Calculated properties

Formula & Case & Theory & Remark & Common logarithm of the proton jump frequency in s⁻¹ from one O to another over the lowest barrier, charge state +1, at 100 °C & Common logarithm of the proton jump frequency in s⁻¹ from one O to another over the lowest barrier, charge state +1, at 250 °C & Common logarithm of the proton jump frequency in s⁻¹ from one O to another over the lowest barrier, charge state +1, at 400 °C \\
\hline
interstitial H in amorphous In-Mg-Zn-O with an In:Mg:Zn atomic ratio of 3:1:2 & site-averaged & r2SCAN + transition-state theory & a learned potential made the glass; not checked against measurements & 6.5 & 8.2 & 9.2 \\